We ran r2SCAN+rVV10 on spinel cadmium indium selenide (Fd-3m, No. 227) and found that its net spin moment is 0.00 μ_B/atom.
When Mg2MnN2 (C2/m, No. 12) is calculated with r2SCAN+rVV10, the ΔHf is -0.76 eV/atom.
We ran r2SCAN+rVV10 on the (111) Ca2MgCdS4 surface (P2/m, No. 10) and found that its VBM depth below vacuum is 5.29 eV.
When Ni12Sb3As2 (P2/m, No. 10) is calculated with r2SCAN+rVV10, the ΔHf is -0.17 eV/atom.
When SrLu2S4 (Cmcm) is calculated with r2SCAN+rVV10, the net spin moment is 0.00 μ_B/atom.
When NbNi6Be (Pm-3m, No. 221) is calculated with r2SCAN (remark: the magnetic order is undecided), the largest atom-resolved magnetic moment is 0.22 μ_B, the magnetic polarization J is 0.07 T, the unsigned degree of spin polarisation at EF is 84 % and the magnetic energy difference ΔE = E_other − EFM (lowest-energy other order) is 3 meV per magnetic atom.
We ran r2SCAN on Ba3MgO4 (R-3c, No. 167) (element: O) and found that its energy to create one oxygen vacancy on a crystal facet is 5.09 eV.
We ran r2SCAN on Ni3Be (I4/mmm, No. 139) and found that its modulus of rigidity (G) is 81 GPa and its E is 214 GPa.
When the (001) surface of Ta4V2Re4O29 (C2) is calculated with band alignment in G0W0 (on r2SCAN's bands), the quasiparticle ionisation energy (IE) from G_0W_0 is 10.11 eV and the E_vac − E_CBM (G0W0, most stable face) is 7.06 eV.
We ran r2SCAN on LaCu5Sn (Pnma, No. 62) and found that its bulk modulus B is 107 GPa.
When Ga3BSe6 (P31m, No. 157) is calculated with G0W0@r2SCAN (with r2SCAN's spin-orbit coupling added), the computed lowest direct energy gap at the G0W0 level including spin–orbit interaction is 1.79 eV and the smallest vertical gap minus band gap by single-shot GW including spin-orbit effects is 0.09 eV.
We ran r2SCAN+rVV10 on MgAl2GeAs4 (I-42m, No. 121) and found that its mean atomic volume is 23.5 A^3/atom.
We ran r2SCAN on Ta14NbSn (Cmmm, No. 65) and found that its ΔHf is -0.02 eV/atom.
We ran r2SCAN on the (001) Ru2PtZn6 surface (I4/mmm, No. 139) and found that its surface energy is 0.91 J m⁻².
We ran r2SCAN on KTh2S4 (P21/m, No. 11) (remark: the magnetic order is undecided) and found that its net spin moment is 0.14 μ_B/atom.
We ran r2SCAN on Tb6InSi2 (Immm, No. 71) and found that its bulk modulus B is 62 GPa.